Q: What does HSE06 on r²SCAN geometries give for an O atom (neighbours Ga at 1.80 Å (which has 3 O), Ga at 1.89 Å (4 O); 1.94 Å from the defect) at an O vacancy with one H 3.7 Å away (charge 0; as H on metal; the missing O was bonded to 3 Ga; the metals nearest to the vacant site are Ga at 1.8 Å, Ga at 1.9 Å, In at 2.7 Å, Ga at 2.9 Å and Ga at 3.8 Å) in a-InGaO (In:Ga = 1:2) (remark: not checked against measurements; a learned potential made the glass; this form is never the stable one in HSE06)?
A: The isotropic ¹⁷O hyperfine coupling is -92.0 MHz, the principal ¹⁷O hyperfine value (smallest in size) is -82.0 MHz, the principal ¹⁷O hyperfine value (middle in size) is -83.0 MHz and the principal ¹⁷O hyperfine value (largest in size) is -112 MHz.

Q: What does HSE06 on r²SCAN geometries give for an O atom (neighbours Ga at 1.92 Å (which has 4 O), Ga at 1.92 Å (4 O), Zn at 2.14 Å (4 O), Zn at 2.15 Å (5 O); 5.27 Å from the defect) at an O vacancy holding one H (charge 0; as H on metal; the missing O was bonded to 2 Ga and 1 Zn; nearest metals Ga at 1.9 Å, Ga at 2.0 Å, Zn at 3.4 Å, Ga at 3.7 Å and Ga at 3.7 Å) in a-GaZnO (Ga:Zn = 1:1) (remark: not checked against measurements; a learned potential made the glass; this form is never the stable one in HSE06)?
A: The isotropic ¹⁷O hyperfine coupling is -82.4 MHz, the principal ¹⁷O hyperfine value (smallest in size) is -74.8 MHz, the principal ¹⁷O hyperfine value (middle in size) is -75.0 MHz and the principal ¹⁷O hyperfine value (largest in size) is -97.4 MHz.

Task: estimate the r2SCAN result for an O atom (neighbours Ga at 1.82 Å (which has 4 O), Ga at 1.87 Å (4 O), In at 2.14 Å (5 O); 2.8 Å from the defect) at an O vacancy (charge +1; the missing O was bonded to 1 In and 2 Ga; nearest metals Ga at 1.6 Å, In at 2.1 Å, Ga at 2.8 Å, In at 3.4 Å and Ga at 3.5 Å) in a-InGaO (In:Ga = 1:1) (remark: not checked against measurements; a learned potential made the glass).
Answer: isotropic ¹⁷O hyperfine coupling -46.4 MHz, principal ¹⁷O hyperfine value (smallest in size) -39.3 MHz, principal ¹⁷O hyperfine value (middle in size) -39.5 MHz and principal ¹⁷O hyperfine value (largest in size) -60.5 MHz

Task: estimate the HSE06 on r²SCAN geometries result for an O atom (neighbours Zn at 1.85 Å (which has 4 O), Ga at 2.07 Å (4 O), In at 2.12 Å (5 O), In at 2.13 Å (6 O); 2.95 Å from the defect) at an O vacancy (charge +1; the missing O was bonded to 3 Ga; nearest metals Ga at 1.8 Å, Ga at 2.1 Å, Ga at 3.0 Å, Zn at 3.1 Å and Ga at 3.5 Å) in amorphous In-Ga-Zn-O (In:Ga:Zn = 1:4:1) (remark: not checked against measurements; a learned potential made the glass; this form is never the stable one in HSE06).
Answer: isotropic ¹⁷O hyperfine coupling -70.6 MHz, principal ¹⁷O hyperfine value (smallest in size) -64.1 MHz, principal ¹⁷O hyperfine value (middle in size) -64.1 MHz and principal ¹⁷O hyperfine value (largest in size) -83.5 MHz

Task: estimate the HSE06 on r²SCAN geometries result for an O atom (neighbours In at 2.16 Å (which has 6 O), Zn at 2.21 Å (5 O), In at 2.24 Å (4 O), In at 2.25 Å (6 O); 3.24 Å from the defect) at an O vacancy holding one H (charge 0; as H on metal; the missing O was bonded to 1 In, 1 Ga and 1 Zn; nearest metals Ga at 1.7 Å, Zn at 2.2 Å, In at 2.6 Å, Zn at 3.1 Å and Zn at 3.5 Å) in InGaZnO$_{4}$ in a low-density amorphous state at 5.53 g/cm³ (remark: not checked against measurements; a learned potential made the glass; this form is never the stable one in HSE06).
Answer: isotropic ¹⁷O hyperfine coupling -51.2 MHz, principal ¹⁷O hyperfine value (smallest in size) -38.7 MHz, principal ¹⁷O hyperfine value (middle in size) -38.8 MHz and principal ¹⁷O hyperfine value (largest in size) -76.0 MHz

Q: What does LAK on r²SCAN geometries give for an O atom (neighbours Ga at 1.87 Å (which has 4 O), In at 2.09 Å (4 O), In at 2.14 Å (5 O); 2.57 Å from the defect) at an O vacancy with one H 3.3 Å away (charge 0; as H on metal; the missing O was bonded to 2 In, 1 Ga and 1 Zn; the metals nearest to the vacant site are In at 1.9 Å, In at 2.0 Å, In at 2.6 Å, In at 2.8 Å and Ga at 3.4 Å) in amorphous In-Ga-Zn-O (In:Ga:Zn = 2:3:1) (remark: not checked against measurements; a learned potential made the glass; this form is never the stable one in HSE06)?
A: The isotropic ¹⁷O hyperfine coupling is -64.1 MHz, the principal ¹⁷O hyperfine value (smallest in size) is -50.5 MHz, the principal ¹⁷O hyperfine value (middle in size) is -50.9 MHz and the principal ¹⁷O hyperfine value (largest in size) is -90.9 MHz.

Q: What does HSE06 on r²SCAN geometries give for an O atom (neighbours Ga at 1.88 Å (which has 4 O), Ga at 1.91 Å (3 O), Zn at 2.01 Å (4 O); 5.33 Å from the defect) at an O vacancy holding one H (charge 0; as H on metal; the missing O was bonded to 2 Ga and 1 Zn; nearest metals Ga at 1.5 Å, Zn at 2.0 Å, In at 3.0 Å, Zn at 3.2 Å and Zn at 3.3 Å) in amorphous In-Ga-Zn oxide (In:Ga:Zn = 1:1:2) (remark: not checked against measurements; a learned potential made the glass; this form is never the stable one in HSE06)?
A: The isotropic ¹⁷O hyperfine coupling is -107 MHz, the principal ¹⁷O hyperfine value (smallest in size) is -97.0 MHz, the principal ¹⁷O hyperfine value (middle in size) is -97.0 MHz and the principal ¹⁷O hyperfine value (largest in size) is -127 MHz.

Task: estimate the HSE06 on r²SCAN geometries result for an O atom (neighbours Ga at 1.85 Å (which has 4 O), Ga at 2.13 Å (5 O), In at 2.22 Å (4 O), In at 2.61 Å (4 O); 2.95 Å from the defect) at an O vacancy with one H 2.4 Å away (charge 0; as H on metal; the missing O was bonded to 2 In, 1 Ga and 1 Zn; the metals nearest to the vacant site are In at 2.0 Å, In at 2.1 Å, Ga at 2.2 Å, Zn at 2.5 Å and Zn at 3.6 Å) in amorphous In-Ga-Zn-O (In:Ga:Zn = 1:3:2) (remark: not checked against measurements; a learned potential made the glass; this form is never the stable one in HSE06).
Answer: isotropic ¹⁷O hyperfine coupling -140 MHz, principal ¹⁷O hyperfine value (smallest in size) -126 MHz, principal ¹⁷O hyperfine value (middle in size) -128 MHz and principal ¹⁷O hyperfine value (largest in size) -166 MHz

Q: What does HSE06 on r²SCAN geometries give for an O atom (neighbours Zn at 1.96 Å (which has 4 O), Zn at 1.96 Å (4 O), Zn at 1.98 Å (3 O), In at 2.16 Å (6 O); 3.08 Å from the defect) at an O vacancy with one H 4.0 Å away (charge 0; as H on metal; the missing O was bonded to 4 Zn; the metals nearest to the vacant site are Zn at 1.7 Å, Zn at 1.9 Å, Zn at 2.0 Å, In at 2.5 Å and Zn at 3.2 Å) in amorphous In-Ga-Zn oxide (In:Ga:Zn = 5:1:6) (remark: not checked against measurements; a learned potential made the glass; it may ionize in a larger cell; this form is never the stable one in HSE06)?
A: The isotropic ¹⁷O hyperfine coupling is -38.3 MHz, the principal ¹⁷O hyperfine value (smallest in size) is -30.7 MHz, the principal ¹⁷O hyperfine value (middle in size) is -31.0 MHz and the principal ¹⁷O hyperfine value (largest in size) is -53.3 MHz.

Q: What does LAK on r²SCAN geometries give for an O atom (neighbours Zn at 1.92 Å (which has 3 O), In at 2.14 Å (6 O), In at 2.16 Å (4 O), Zn at 2.16 Å (4 O); 2.55 Å from the defect) at an O vacancy with one H 2.6 Å away (charge 0; as H on metal; the missing O was bonded to 3 In and 1 Zn; the metals nearest to the vacant site are In at 1.8 Å, Zn at 1.9 Å, In at 2.2 Å, In at 2.7 Å and In at 3.4 Å) in a-InZnO (In:Zn = 2:1) (remark: not checked against measurements; a learned potential made the glass; the structure isn't a minimum in HSE06; it may ionize in a larger cell; this form is never the stable one in HSE06)?
A: The isotropic ¹⁷O hyperfine coupling is -41.7 MHz, the principal ¹⁷O hyperfine value (smallest in size) is -32.4 MHz, the principal ¹⁷O hyperfine value (middle in size) is -32.9 MHz and the principal ¹⁷O hyperfine value (largest in size) is -59.9 MHz.

Q: What does r2SCAN give for an O atom (neighbours Ga at 1.89 Å (which has 4 O), Ga at 1.89 Å (3 O), Zn at 1.97 Å (4 O); 3.04 Å from the defect) at an O vacancy (charge +1; the missing O was bonded to 2 Ga and 1 Zn; nearest metals Ga at 1.8 Å, Zn at 1.9 Å, Ga at 2.2 Å, Ga at 2.7 Å and Zn at 3.3 Å) in a-GaZnO (Ga:Zn = 2:1) (remark: not checked against measurements; a learned potential made the glass; this form is never the stable one in HSE06)?
A: The isotropic ¹⁷O hyperfine coupling is -43.2 MHz, the principal ¹⁷O hyperfine value (smallest in size) is -32.7 MHz, the principal ¹⁷O hyperfine value (middle in size) is -32.8 MHz and the principal ¹⁷O hyperfine value (largest in size) is -64.1 MHz.

Task: estimate the r2SCAN result for an O atom (neighbours Zn at 1.86 Å (which has 2 O), Zn at 1.92 Å (4 O), Zn at 1.92 Å (4 O); 3.04 Å from the defect) at an O vacancy holding one H (charge 0; as H on metal; the missing O was bonded to 1 Ga and 3 Zn; nearest metals Zn at 1.6 Å, Ga at 1.9 Å, Zn at 2.3 Å, Zn at 2.3 Å and Ga at 3.2 Å) in amorphous Ga-Zn oxide (Ga:Zn = 1:5) (remark: not checked against measurements; a learned potential made the glass; it may ionize in a larger cell; this form is never the stable one in HSE06).
Answer: isotropic ¹⁷O hyperfine coupling -55.8 MHz, principal ¹⁷O hyperfine value (smallest in size) -48.3 MHz, principal ¹⁷O hyperfine value (middle in size) -48.4 MHz and principal ¹⁷O hyperfine value (largest in size) -70.6 MHz

Q: What does LAK on r²SCAN geometries give for an O atom (neighbours Ga at 1.85 Å (which has 2 O), Ga at 1.90 Å (5 O), Ga at 1.95 Å (6 O); 2.85 Å from the defect) at an O vacancy holding one H (charge 0; as H on metal; the missing O was bonded to 3 Ga; nearest metals Ga at 1.9 Å, Ga at 2.2 Å, Ga at 2.3 Å, Ga at 3.0 Å and Ga at 3.5 Å) in amorphous Ga$_{2}$O$_{3}$ (remark: not checked against measurements; a learned potential made the glass; this form is never the stable one in HSE06)?
A: The isotropic ¹⁷O hyperfine coupling is -95.0 MHz, the principal ¹⁷O hyperfine value (smallest in size) is -81.0 MHz, the principal ¹⁷O hyperfine value (middle in size) is -81.0 MHz and the principal ¹⁷O hyperfine value (largest in size) is -123 MHz.